Calculated properties

Task: estimate the r2SCAN+rVV10 result for initially clean W(100) after adsorption of 10.0 F atoms per nm² (surface unit cell of 0.80 nm²) (remark: r2SCAN+rVV10's magnetism here may be an artefact).
Answer: avg. Bader partial charge prior to modification, surface W binding 1 added F -0.11 e, mean net atomic charge (Bader) after modification, surface W with 1 added F neighbours 0.64 e, pre-modification average W–W back-bond distance (bonds that remain unbroken) at surface W sites that bind 1 added F 2.730 Å and final mean length of surviving W–W back bonds at surface W coordinated by 1 added F 2.994 Å